Task: estimate the r2SCAN result for the Ti-terminated (111) interface of NaCl-structure TiN with (111)-oriented FCC Ir (bottom-to-top order, 13:16 surface-cell match, maximum strain 0.4%, 14° twist between close-packed rows of successive crystals) (remark: an idealized interface).
Answer: net Bader charge per unit area on the bottom TiN layer 8.3 e/nm² and top Ir net Bader charge per unit interface area -8.3 e/nm²

Q: What does r2SCAN give for the rock-salt TiN(001) / hcp Ru(0001) junction (bottom-to-top order, 11:16 surface-cell match, maximum strain 1.5%, 4° twist between close-packed rows of successive crystals) (remark: an idealized interface; a lower structure may exist)?
A: The net Bader charge per unit area on the bottom TiN layer is 1.2 e/nm² and the top Ru net Bader charge per unit interface area is -1.2 e/nm².

Task: estimate the r2SCAN result for the N-terminated rock-salt TiN(111) / bcc W(110) junction (listed from the bottom up, matched at 9:10 surface cells, strained by up to 0.9%, close-packed rows parallel) (remark: an idealized interface).
Answer: net Bader charge per unit area on the bottom TiN layer -10.8 e/nm² and top W net Bader charge per unit interface area 10.8 e/nm²